formula & symmetry & system & method & result \\
\hline
Hf1 Te2 & P6$_{3}$mc & +0.8% biaxial strain in the (0001) plane & r²SCAN+rVV10 & density of states within about 0.2 eV of the Fermi level 0.164 states/eV per atom \\
Co1 Fe2 Pt3 & P2/m & - & LDA & density of states within about 0.2 eV of the Fermi level 0.937 states/eV per atom; spin polarisation near the Fermi level -46.31 %; largest spin moment on one atom 2.784 μB \\
Mg1 Pt2 Sc3 & P4/mmm & on the lattice of MgSc3Ni2 & r2SCAN & density of states within about 0.2 eV of the Fermi level 0.729 states/eV per atom \\
2H-NbSe$_{2}$ & - & - & TPSS & density of states within about 0.2 eV of the Fermi level 0.946 states/eV per atom \\
Ta2Zn3Al3 & Pmmm & - & MS-B86bl & density of states within about 0.2 eV of the Fermi level 0.326 states/eV per atom \\
bcc Li & - & - & r2SCAN & density of states within about 0.2 eV of the Fermi level 0.448 states/eV per atom; mean Fermi velocity 9.100 10⁵ m/s \\
C1 N4 Nb5 & R$\bar{3}$m & at 15 GPa & HSE06 & density of states within about 0.2 eV of the Fermi level 0.370 states/eV per atom \\
B2 PdAl & Pm-3m & - & HSE06 & density of states within about 0.2 eV of the Fermi level 0.258 states/eV per atom; mean Fermi velocity 12.74 10⁵ m/s \\